## the reaction cyclo[C(CHO)CHCHCHCH]* + O* → cyclo[C(CO)CHCHCHCH]* + OH* on Pt(111)
harmonic transition-state theory on optB88-vdW//rev-vdW-DF2 results
remark: the same calculation in rev-vdW-DF2 missed its lab check on barriers
log10(k$_f$/s⁻¹) at 200 °C, per site at unit coverages: 0.3
log10(k$_f$/s⁻¹) at 300 °C, per site at unit coverages: 2.5
log10(k$_f$/s⁻¹) at 400 °C, per site at unit coverages: 4.1
log10 of the site-normalized backward rate constant in s⁻¹ at unit coverages, 300 °C: -2.3

## In-Ga-Zn oxide (amorphous, 1:1:4 metal atomic ratio), O atom (of a hydroxyl; neighbours Ga at 1.87 Å (which has 4 O), Zn at 2.10 Å (4 O), Zn at 2.25 Å (4 O); H at 0.986 Å; 0.99 Å from the defect) at interstitial H (charge -1; as a hydroxyl; nearest metals Ga at 2.4 Å, Ga at 2.6 Å, Ga at 2.6 Å, Zn at 2.7 Å and Zn at 2.8 Å)
r2SCAN ΔSCF results
remark: a learned potential made the glass; it may ionize in a larger cell; metals trap two of the electrons, and in HSE06 such forms are almost never as stable as charge +1; includes a lasting rearrangement of the glass; without the cell's charged background, about 0.2 eV higher per unit of positive charge
oxygen 1s core-level binding energy minus its mean value in the film without defects: 2.02 eV

## α-Al2O3 (R-3c), interstitial Pt, charge -1, spin 1/2, about C1 symmetry
r2SCAN on HSE06 geometries results
remark: this charge is never the stable one
spin population summed over all Al atoms: 0.21 electrons
spin population summed over all O atoms: 0.57 electrons
spin population summed over all Pt atoms: 0.21 electrons

## slab of Ge(110) whose top-layer atoms are each capped with one H, etch step Br2(g) → Br (on a further Ge) + Br (on the site's own Ge), with the surface's Ge-Ge and Ge-Ge parted, and Ge-H formed (the first reaction of Br2 near the Ge-Ge chain bond of (*Ge)(*GeH)2GeH), 1.36 nm² cell
HSE06-D3(BJ)//r2SCAN+rVV10 results
remark: r2SCAN+rVV10 missed its lab check on barriers; another bond may react more easily
intrinsic activation barrier (referenced to the adsorbed reactants): 0.97 eV
ΔE$_{TS}$ vs. isolated reactants: 0.59 eV
E$_a$ (reverse): 1.26 eV

## (0001) surface of β-Si$_3$N$_4$ bearing 6.0 NH$_2$ and 6.0 NH per square nanometer, band of the wag of NH2 bonded to Si (one mode per cell) at the reacting site before the step N-Hf(NH2)(NMe2)2* + NH3 → N-Hf(NH2)2(NMe2)* + HNMe2 (earlier: Hf(NMe2)4 binds at N-H and loses NMe2 as HNMe2, then NH3 replaces the grafted group's NMe2 with NH2, releasing HNMe2), 1.5 nm² cell
PBEsol results
remark: such values missed their lab check in r2SCAN+rVV10; less sure, as it couples to atoms that were held
harmonic wavenumber: 741 cm^-1

## reaction Cu(hfac)(cod)(g) + 2 Al(CH3)3(g) → CuAl2(s) + cod(g) + CHCCHCCF2(g) + 2 HCHO(g) + 4 CH3F(g) + 1/2 H2(g), cod: 1,5-cyclooctadiene, hfac: hexafluoroacetylacetonate
optB88-vdW//rev-vdW-DF2 results
remark: this method missed its lab check, putting depositions too far uphill
electronic energy change of the reaction, ΔE: 6.27 eV
thermodynamic driving force as ΔG of reaction at 200 °C, each gas at 1 bar: 2.25 eV
thermodynamic driving force as ΔG of reaction at 300 °C, each gas at 1 bar: 1.47 eV
thermodynamic driving force as ΔG of reaction at 400 °C, each gas at 1 bar: 0.70 eV

## monoclinic arsenic selenide, Rh-for-As substitution ($\mathrm{Rh_{As}}$), on the 4e site with 3 Se neighbours at a mean 2.42 Å
r2SCAN+rVV10 with HSE06 band edges results
remark: a charge may not be stable; a further charge may be stable
q$_{min}$ (lowest stable charge state): -4 e

## bare monoclinic HfO2(001), surface Hf atom (bonded to 5 O, and to 2 F of the adsorbate; 1.1 Å below the adsorbate-free surface's top heavy atom) beside reacted NF3 (split into N (on O) and 3 × F (on Hf)), coverage 0.95 per nm²
r2SCAN ΔSCF on r2SCAN+rVV10 geometries results
remark: its lab check passed, but had no case like this; the surface is metastable, as it has a lower form; other products may be lower; less sure for a transition metal in a compound
ΔBE(Hf 4f7/2) vs. the substrate peak: 0.43 eV
initial-state Hf 4f7/2 chemical shift referenced to the substrate signal: 0.17 eV
final-state term of ΔE$_B$(Hf 4f7/2) relative to the substrate peak: 0.26 eV